Computed values

Task: estimate the LDA result for Ca2RuNbO6 (I4/m) (remark: doubtful: it includes the strain energy of another functional's geometry).
Answer: formation energy -2.74 eV per atom

Task: estimate the r2SCAN result for MgAg6Zn (P4/mmm).
Answer: formation energy -0.07 eV per atom

Task: estimate the SevenNet-l3i5 (machine-learned potential) result for KLaTi2O6 (Amm2).
Answer: formation energy -3.06 eV per atom

Task: estimate the PBE result for Rb2Sr8Si3S5 (Fmm2).
Answer: formation energy -0.97 eV per atom